{"compound": "PrCrC4", "space_group": "Cmmm", "method": "PBE", "E_f [eV atom⁻¹]": 0.33}
{"compound": "Ag6MnO4", "space_group": "P63mc", "method": "r2SCAN", "remark": "doubtful: it includes the strain energy of another functional's geometry", "E_f [eV atom⁻¹]": -0.39}